Relaxed structures from a DFT study of B on Si's site in Si2N2O (Cmc21)

They can include metastable forms, forms that only their symmetry keeps from distorting, and reference structures, such as a clean host or a free molecule. Many lattices were held, and may come from another functional. Learned potentials proposed many of the starting structures, and made any amorphous part.

A supercell with the defect (1 B, 32 N, 16 O and 31 Si atoms, charge +1, net moment 2 μB), relaxed in r2SCAN:
80
Lattice="8.8847 5.501 0 4.4423 -8.2515 4.8559 4.4423 2.7505 -9.7118" pbc="T T T"
Si 7.324 -0.815 -7.29
Si 5.993 1.918 -7.297
Si 11.75 1.927 -7.285
Si 10.451 4.685 -7.293
O 4.411 1.579 -7.114
O 8.87 4.338 -7.125
N 6.907 0.675 -6.526
N 10.824 0.694 -6.528
N 6.371 3.419 -6.518
N 11.395 3.449 -6.538
N 15.303 3.419 -6.533
N 10.803 6.209 -6.547
Si 6.057 -1.975 -4.858
Si 11.699 -1.938 -4.851
Si 7.299 0.819 -4.857
Si 10.44 0.833 -4.856
Si 11.77 3.567 -4.861
Si 10.471 6.34 -4.858
B 16.185 0.793 -4.821
Si 6.01 3.574 -4.843
O 8.716 -4.468 -4.721
O 13.288 -1.662 -4.584
O 8.866 1.16 -4.618
O 13.364 3.799 -4.605
N 6.5 -3.524 -4.133
N 11.245 -3.433 -4.1
N 6.951 -0.713 -4.099
N 10.811 -0.675 -4.097
N 15.743 -0.562 -4.133
N 6.365 2.054 -4.091
N 11.361 2.072 -4.103
N 10.868 4.828 -4.112
Si 6.054 -3.595 -2.437
Si 11.72 -3.594 -2.447
Si 7.323 -0.823 -2.417
Si 10.465 -0.828 -2.42
Si 16.174 -0.795 -2.443
Si 5.993 1.918 -2.421
Si 11.774 1.92 -2.441
Si 10.487 4.678 -2.44
O 13.357 1.585 -2.266
O 8.892 -1.137 -2.154
O 8.905 4.364 -2.175
O 4.429 1.599 -2.145
N 6.961 -4.811 -1.651
N 6.39 -2.072 -1.687
N 11.384 -2.083 -1.668
N 1.913 0.691 -1.679
N 6.944 0.695 -1.671
N 10.868 0.675 -1.663
N 11.404 3.433 -1.683
N 6.37 3.452 -1.666
Si 7.323 -4.662 0.021
Si 2.87 -1.904 -0.006
Si 6.01 -1.914 -0.009
Si 11.771 -1.939 -0.001
Si 1.441 0.814 -0.022
Si 7.338 0.841 -0.001
Si 10.488 0.826 0.004
Si 5.981 3.605 0.003
O 4.442 -1.572 0.244
O 8.913 1.137 0.248
O 8.891 -4.325 0.277
O 13.338 -1.61 0.265
N 1.913 -0.677 0.741
N 6.954 -6.178 0.759
N 6.381 -3.42 0.754
N 11.393 -3.437 0.78
N 6.944 -0.668 0.751
N 10.857 -0.694 0.776
N 6.443 2.118 0.755
N 11.402 2.075 0.752
Si 7.3 -6.325 2.44
Si 6.013 -3.564 2.428
Si 11.783 -3.607 2.441
Si 10.447 -0.812 2.435
O 4.444 -3.887 2.693
O 8.893 -1.172 2.694
N 6.93 -4.811 3.181
N 11.347 -2.09 3.31

A supercell with the defect (1 B, 32 N, 16 O and 31 Si atoms, charge +1, net moment 2 μB), relaxed in HSE06:
80
Lattice="8.8847 5.501 0 4.4423 -8.2515 4.8559 4.4423 2.7505 -9.7118" pbc="T T T"
Si 7.328 -0.806 -7.296
Si 5.988 1.921 -7.292
Si 11.751 1.929 -7.28
Si 10.45 4.689 -7.297
O 4.411 1.605 -7.088
O 8.869 4.352 -7.12
N 6.899 0.672 -6.522
N 10.838 0.688 -6.525
N 6.383 3.415 -6.514
N 11.385 3.445 -6.535
N 15.314 3.422 -6.534
N 10.812 6.207 -6.548
Si 6.045 -1.925 -4.878
Si 7.301 0.825 -4.858
Si 10.443 0.823 -4.857
Si 11.752 3.561 -4.863
Si 10.475 6.338 -4.866
Si 11.708 -1.945 -4.849
B 16.206 0.728 -4.818
Si 6.011 3.569 -4.845
O 8.705 -4.439 -4.724
O 13.292 -1.677 -4.597
O 8.868 1.137 -4.626
O 13.357 3.756 -4.613
N 6.517 -3.508 -4.124
N 11.239 -3.433 -4.094
N 6.943 -0.707 -4.092
N 10.825 -0.675 -4.095
N 15.751 -0.565 -4.135
N 6.378 2.058 -4.084
N 11.342 2.075 -4.1
N 10.882 4.834 -4.107
Si 16.173 -0.797 -2.464
Si 6.05 -3.591 -2.387
Si 11.722 -3.594 -2.446
Si 7.322 -0.811 -2.409
Si 10.47 -0.828 -2.422
Si 5.987 1.921 -2.415
Si 11.762 1.924 -2.445
Si 10.489 4.682 -2.439
O 13.358 1.6 -2.319
O 8.892 -1.12 -2.169
O 4.423 1.6 -2.164
O 8.906 4.371 -2.193
N 6.401 -2.069 -1.676
N 11.373 -2.086 -1.664
N 1.909 0.689 -1.672
N 6.932 0.695 -1.662
N 10.882 0.671 -1.66
N 6.369 3.449 -1.662
N 11.399 3.432 -1.68
N 6.955 -4.814 -1.647
Si 7.323 -4.669 0.026
Si 2.864 -1.898 -0.004
Si 6.015 -1.91 0.006
Si 11.771 -1.942 -0.003
Si 1.435 0.819 -0.016
Si 7.332 0.846 0.007
Si 10.49 0.829 0.002
Si 5.995 3.613 0.016
O 4.442 -1.582 0.235
O 8.914 1.121 0.238
O 8.891 -4.343 0.27
O 13.339 -1.632 0.256
N 1.904 -0.675 0.744
N 6.939 -6.176 0.764
N 6.389 -3.419 0.756
N 11.379 -3.434 0.782
N 6.947 -0.667 0.759
N 10.871 -0.688 0.78
N 6.442 2.115 0.759
N 11.394 2.082 0.752
Si 7.292 -6.327 2.442
Si 6.019 -3.567 2.429
Si 11.784 -3.636 2.43
Si 10.443 -0.798 2.425
O 4.446 -3.874 2.68
O 8.899 -1.163 2.702
N 6.922 -4.817 3.186
N 11.345 -2.102 3.316

A supercell with the defect (1 B, 32 N, 16 O and 31 Si atoms, charge +1, net moment 2 μB), relaxed in PBEsol:
80
Lattice="8.8847 5.501 0 4.4423 -8.2515 4.8559 4.4423 2.7505 -9.7118" pbc="T T T"
Si 7.323 -0.825 -7.289
Si 5.991 1.915 -7.295
Si 11.758 1.927 -7.291
Si 10.449 4.685 -7.3
O 4.416 1.545 -7.096
O 8.87 4.308 -7.121
N 10.795 6.214 -6.56
N 6.926 0.678 -6.533
N 10.81 0.697 -6.538
N 6.365 3.421 -6.517
N 15.28 3.426 -6.543
N 11.401 3.452 -6.544
Si 6.054 -1.974 -4.861
Si 11.702 -1.934 -4.853
Si 7.302 0.825 -4.857
Si 10.434 0.841 -4.861
B 16.174 0.797 -4.862
Si 11.775 3.574 -4.863
Si 10.471 6.347 -4.867
Si 6.014 3.586 -4.833
O 8.71 -4.452 -4.665
O 13.284 -1.648 -4.555
O 8.865 1.195 -4.599
O 13.364 3.836 -4.58
N 6.488 -3.527 -4.155
N 11.243 -3.432 -4.104
N 6.968 -0.713 -4.109
N 10.796 -0.675 -4.104
N 15.754 -0.56 -4.147
N 6.346 2.051 -4.1
N 11.375 2.07 -4.109
N 10.851 4.829 -4.119
Si 6.056 -3.604 -2.459
Si 16.184 -0.797 -2.467
Si 11.724 -3.597 -2.447
Si 7.326 -0.83 -2.423
Si 10.461 -0.833 -2.418
Si 5.991 1.917 -2.42
Si 11.781 1.915 -2.442
Si 10.465 4.671 -2.443
O 13.36 1.552 -2.248
O 8.897 4.314 -2.156
O 8.892 -1.17 -2.134
O 4.429 1.562 -2.125
N 6.982 -4.809 -1.665
N 6.374 -2.074 -1.702
N 11.399 -2.08 -1.672
N 1.892 0.692 -1.684
N 6.959 0.694 -1.682
N 10.854 0.677 -1.666
N 6.355 3.449 -1.675
N 11.416 3.437 -1.691
Si 7.335 -4.658 0.01
Si 2.873 -1.898 -0.009
Si 6.007 -1.913 -0.02
Si 11.78 -1.933 0.005
Si 1.419 0.819 -0.022
Si 7.338 0.848 -0.008
Si 10.479 0.822 0.009
Si 5.98 3.621 -0.002
O 8.895 -4.289 0.296
O 4.443 -1.553 0.261
O 13.345 -1.572 0.274
O 8.91 1.164 0.269
N 6.375 -3.422 0.743
N 1.909 -0.675 0.738
N 6.947 -0.668 0.739
N 6.431 2.118 0.744
N 11.406 2.077 0.746
N 6.974 -6.18 0.75
N 11.412 -3.434 0.782
N 10.85 -0.696 0.778
Si 7.304 -6.334 2.438
Si 6.011 -3.569 2.421
Si 11.772 -3.569 2.471
Si 10.468 -0.854 2.461
O 4.444 -3.92 2.697
O 8.889 -1.181 2.693
N 6.943 -4.81 3.173
N 11.369 -2.081 3.311

A supercell with the defect (1 B, 32 N, 16 O and 31 Si atoms, charge +1, net moment 2 μB), relaxed in RPBE:
80
Lattice="8.8847 5.501 0 4.4423 -8.2515 4.8559 4.4423 2.7505 -9.7118" pbc="T T T"
Si 7.332 -0.835 -7.29
Si 5.984 1.903 -7.298
Si 11.76 1.918 -7.292
Si 10.442 4.676 -7.3
O 4.414 1.488 -7.088
O 8.869 4.254 -7.106
N 15.254 3.43 -6.552
N 11.425 3.457 -6.553
N 10.766 6.218 -6.565
N 6.951 0.681 -6.542
N 10.78 0.702 -6.548
N 6.335 3.424 -6.527
Si 6.047 -1.96 -4.862
Si 11.705 -1.923 -4.855
Si 7.308 0.836 -4.858
B 16.18 0.808 -4.863
Si 10.425 0.851 -4.862
Si 11.779 3.584 -4.864
Si 10.464 6.357 -4.864
Si 6.006 3.594 -4.836
O 8.713 -4.401 -4.662
O 8.864 1.254 -4.582
O 13.363 3.894 -4.563
O 13.281 -1.594 -4.538
N 6.467 -3.526 -4.16
N 15.771 -0.562 -4.151
N 11.265 -3.435 -4.112
N 6.996 -0.716 -4.118
N 10.765 -0.679 -4.114
N 6.316 2.045 -4.109
N 11.404 2.064 -4.12
N 10.82 4.822 -4.129
Si 6.051 -3.613 -2.455
Si 16.188 -0.808 -2.462
Si 11.727 -3.607 -2.448
Si 7.334 -0.839 -2.424
Si 10.454 -0.843 -2.42
Si 5.985 1.905 -2.421
Si 11.788 1.904 -2.444
Si 10.461 4.659 -2.444
O 13.361 1.498 -2.23
O 8.893 -1.227 -2.114
O 4.43 1.509 -2.102
O 8.898 4.266 -2.132
N 7.012 -4.804 -1.673
N 6.348 -2.068 -1.711
N 11.427 -2.076 -1.682
N 1.872 0.694 -1.696
N 6.989 0.699 -1.691
N 10.828 0.68 -1.676
N 11.444 3.44 -1.7
N 6.33 3.453 -1.684
Si 7.342 -4.648 0.012
Si 2.884 -1.89 -0.011
Si 6.003 -1.903 -0.02
Si 11.788 -1.923 0.003
Si 1.42 0.825 -0.026
Si 10.476 0.833 0.006
Si 7.348 0.856 -0.009
Si 5.971 3.627 -0.005
O 8.896 -4.232 0.315
O 4.445 -1.496 0.276
O 13.344 -1.514 0.297
O 8.913 1.221 0.286
N 7.005 -6.186 0.741
N 6.346 -3.428 0.734
N 1.887 -0.682 0.728
N 6.977 -0.673 0.73
N 6.408 2.114 0.737
N 11.438 2.071 0.736
N 11.443 -3.442 0.77
N 10.821 -0.701 0.767
Si 7.314 -6.343 2.436
Si 6.004 -3.578 2.419
Si 11.781 -3.586 2.464
Si 10.455 -0.857 2.454
O 4.445 -3.977 2.718
O 8.886 -1.234 2.715
N 6.972 -4.805 3.163
N 11.383 -2.082 3.301
